compound & system & method & remark & infrared intensity (per cell, field normal to the surface) [km/mol] \\
\hline
low-cristobalite SiO$_{2}$(101) (single-silanol coverage: 4.9 nm⁻²) & band of the symmetric Ru-C stretch of CH bonded to two C and Ru (one mode per cell) at the reacting site before the step O-Ru(C5H5)* + H2O + H2O → O-Ru(OH)* + CpH + H2O (earlier: RuCp2 binds at O-H and loses Cp as CpH), computational cell 1.6 nm² in area & r2SCAN+rVV10 & not checked against measurements; less sure, as it couples to atoms that were held & 9.1 \\